crystal, symmetry, system, functional, "nearest-neighbour V–N distance, charge state -1 [angstrom]", "V off-site displacement, q = -1 [angstrom]"
ScAl₇N₈, Cm, "substitutional vanadium on the Sc site, an ordered alloy", DD-RSH-CAM, 2.04, 0.04